According to HSE, the (100) surface plane of RuSr2LiO6 (space group I4/m, no. 87) (10.9 Å thick film) has a net magnetization of 0.10 Bohr magnetons per atom.

At the GGA-PBEsol level, the (110) surface plane of CoIrTiSi (space group F-43m, no. 216) (10.4 Å thick film) (remark: not the ground state) shows a net magnetization of 0.14 Bohr magnetons per atom.

At the WC level, Pt2FeW (space group P4/mmm, no. 123) shows a net magnetization of 0.82 Bohr magnetons per atom.

At the GGA-PBEsol level, the (100) surface of RhPt2Zn (space group I4/mmm) (5.8 Å film) shows a net magnetization of 0.00 Bohr magnetons per atom.

At the HISS level, the (11-20) surface plane of CrKSeTe (space group R3m, no. 160) (7.9 Å thick film) shows a net magnetization of 0.75 Bohr magnetons per atom.

According to GGA-PBEsol, the (100) surface plane of Ga5Mn2 (space group P4/mbm, no. 127) (8.7 Å thick film) has a net magnetization of 0.67 Bohr magnetons per atom.

According to MS-B86bl, RuFeBa3O8 (space group R3m, no. 160) has a net magnetization of 0.41 Bohr magnetons per atom.

According to GGA-PBEsol, the (11-20) surface plane of AlCu4Ni2 (space group R3m, no. 160) (6.4 Å thick film) has a net magnetization of 0.07 Bohr magnetons per atom.

At the HSE level, TiWHf2O8 (space group Immm, no. 71) shows a net magnetization of 0.17 Bohr magnetons per atom.

According to HLE16, the (11-20) surface plane of PbMnTeO6 (space group P312, no. 149) (5.1 Å thick film) (remark: not the ground state) has a net magnetization of 0.33 Bohr magnetons per atom.

At the r2SCAN+rVV10 level, CrLaCl6 (space group Fm-3m, no. 225) shows a net magnetization of 0.38 Bohr magnetons per atom.

According to HSE, an ultrathin sheet of Pd2MnO6 (space group P-31m, no. 162) (2 layers thick) has a net magnetization of 0.33 Bohr magnetons per atom.

According to HSE, a slab cut parallel to the (110) plane of CuPt2Co (approx. thickness 8 Å, Al instead of the outermost Co) has a net magnetization of 0.39 Bohr magnetons per atom.

According to PBEsol+SOC, USiO4 (space group I41/a, no. 88) has a net magnetization of 0.28 Bohr magnetons per atom.

According to GGA-PBEsol, the (110) surface plane of NiPdCo3Fe5 (space group P4mm, no. 99) (7.6 Å thick film) (remark: doubtful) has a net magnetization of 2.01 Bohr magnetons per atom.

At the TM level, V3S4 (space group C2/m, no. 12) shows a net magnetization of 0.28 Bohr magnetons per atom.

According to r²SCAN, tetragonal Rh2MnSb has a net magnetization of 1.12 Bohr magnetons per atom.

According to revTPSS, IrBa3O6 (space group C2/m, no. 12) has a net magnetization of 0.30 Bohr magnetons per atom.

At the LDA+U level, Mn2MgF6 (space group R-3, no. 148) shows a net magnetization of 1.11 Bohr magnetons per atom.

At the HSEsol level, the (100) surface of LaMnFeSi2 (space group I-4m2) (4.0 Å film) shows a net magnetization of 1.32 Bohr magnetons per atom.

According to GGA-PBEsol, the (11-20) surface plane of beta-USi2 (space group P6/mmm, no. 191) (4.0 Å thick film) has a net magnetization of 0.65 Bohr magnetons per atom.

According to vdW-DF-cx, Ni5Pt4Mn (space group P4/m, no. 83) has a net magnetization of 0.70 Bohr magnetons per atom.

At the TM level, Au6Pd2Cr (space group C2/m, no. 12) (remark: not the ground state) shows a net magnetization of 0.44 Bohr magnetons per atom.

At the mBEEF level, the (111) surface plane of PtMn3 (space group Pm-3m, no. 221) (8.3 Å thick film) shows a net magnetization of 2.27 Bohr magnetons per atom.

At the HSE12s level, the (100) surface plane of B19 AuTi (space group Pmma, no. 51) (18.4 Å thick film) (remark: doubtful: the cells may be in different spin or electronic states, so their differences needn't come from the stated change) shows a net magnetization of 0.80 Bohr magnetons per atom.

According to HSEsol, Ir7Co3Fe2 (space group Cmmm, no. 65) has a net magnetization of 1.20 Bohr magnetons per atom.

At the HSE level, NpThO2Se2 (space group Imma, no. 74) shows a net magnetization of 0.50 Bohr magnetons per atom.

At the HSE06+D3(BJ) level, MnCoO4 (space group C2/m) shows a net magnetization of 0.67 Bohr magnetons per atom.

At the optB86b-vdW level, Sn6Au2Mn (space group Immm, no. 71) shows a net magnetization of 0.29 Bohr magnetons per atom.

According to HSE, the (11-20) surface plane of MnNaRb2H6 (space group P-3m1, no. 164) (8.9 Å thick film) has a net magnetization of 0.20 Bohr magnetons per atom.

At the HSE level, CrNb2ZrC4 (space group R3m, no. 160) shows a net magnetization of 0.29 Bohr magnetons per atom.

At the HSE level, the (110) surface plane of ZnRh5Fe4 (space group P4/mmm, no. 123) (8.4 Å thick film) shows a net magnetization of 1.85 Bohr magnetons per atom.